C6H11NO4 (C2); r²SCAN+rVV10; C$_{11}$ 58.7 GPa; C$_{12}$ 15.2 GPa; C$_{13}$ 13.9 GPa; C$_{22}$ 27.6 GPa; C$_{23}$ 7.2 GPa; C$_{33}$ 27.6 GPa